DFT results

r²SCAN+SOC run on AgCu2Ga2 (space group P4/mbm), platinum-on-copper substitution (Pt(Cu)), 1 out of 12 finished: electronic DOS in a window of about ±0.4 eV centered on the Fermi energy = 0.204 states/eV per atom
HSE03 run on Al4NPAs2 (space group Pmm2), C substituting for N, 1 in 4 finished: electronic DOS in a window of about ±0.4 eV centered on the Fermi energy = 0.143 states/eV per atom
r²SCAN+rVV10 run on PtAu (space group P4/nmm), neutral platinum-on-gold antisite defect (Pt(Au)), Pt-rich limit, 36-atom supercell finished: energy of formation = 0.19 eV
HSE06+D3(BJ) run on Mo4SSe5Te2 (space group P3m1), neutral molybdenum-site vacancy (V(Mo)) (site 3 of 4), periodic cell with 36 atoms finished: calculated highest occupied to lowest unoccupied eigenvalue gap = 0.000 eV
TM run on InGaAl2B2As6 (space group Pm) (remark: doubtful: it includes the strain energy of another functional's geometry) finished: E_mix (ref. InAlBAs3 and GaAlBAs3, both Pm) = 1.921 meV per atom
r2SCAN run on Sr3YPd4 (space group Cm) finished: formation energy per atom = -0.66 eV atom⁻¹
r²SCAN+rVV10 run on Fe7Al4Ge6 (space group Im-3m), manganese-on-iron substitution (Mn(Fe)) (6-fold site), 1 out of 14 (remark: doubtful) finished: electronic DOS in a window of about ±0.4 eV centered on the Fermi energy = 0.467 states/eV per atom, spin polarization near the Fermi level = -36.82 %, total spin magnetic moment of the cell = 19.03 Bohr magnetons, highest spin magnetic moment among all atomic sites = 2.403 Bohr magnetons
HSE06 run on La2PdNiSb2 (space group P-6m2), (11-20) surface, 4.5 Å film finished: calculated direct gap E_g,dir = 0.938 eV
LDA run on Fe12CoGe3 (space group Pm-3m), Si substituting for Ge, 1 in 6 finished: electronic DOS in a window of about ±0.4 eV centered on the Fermi energy = 1.174 states/eV per atom, spin polarization near the Fermi level = 1.80 %, total spin magnetic moment of the cell = 43.82 Bohr magnetons, highest spin magnetic moment among all atomic sites = 2.408 Bohr magnetons
HSE06 run on TlAlF4 (space group C2/c), neutral F vacancy (2-fold site), 24-atom cell finished: calculated max. energy gap near E_F = 3.479 eV, calculated highest occupied to lowest unoccupied eigenvalue gap = 0.873 eV, total spin magnetic moment of the cell = 1 Bohr magnetons, highest spin magnetic moment among all atomic sites = 0.033 Bohr magnetons
PBEsol run on Ta5AlSi2 (space group I4/mcm), neutral tantalum-on-aluminum antisite defect (Ta(Al)), vs. pure elements, 32 atoms/cell finished: energy of formation = 2.59 eV
r2SCAN run on Ti6PdBi (space group Pm-3), neutral Ti vacancy, 32-atom cell, from the pure elements finished: energy of formation = 2.20 eV
HSE06 run on chalcopyrite copper indium ditelluride, hafnium-on-indium substitution (Hf(In)), 1 out of 8 finished: calculated max. energy gap near E_F = 0.804 eV, calculated highest occupied to lowest unoccupied eigenvalue gap = 0.277 eV, total spin magnetic moment of the cell = 1 Bohr magnetons, highest spin magnetic moment among all atomic sites = 0.514 Bohr magnetons; vs observed: undoped CuInTe2 (I-42d): band gap = 0.96 eV
r2SCAN run on Ag2Cu5 (10-11) surface (space group R-3m), thickness t = 11.5 Å finished: WF = 4.45 eV
HSE06 run on Ag3PTe4 (space group Pmn21) finished: unit cell dimension a = 8.796 angstrom, lattice constant b = 7.643 angstrom, unit-cell edge length c = 7.309 angstrom, volumetric mass density = 5.846 g/cm3, mean NN distance = 2.589 angstrom, smallest interatomic separation = 2.466 angstrom
HSE06 run on Fe2Co5Ge (1 0 0) surface (space group Pbam), thickness t = 4.9 Å finished: WF = 4.11 eV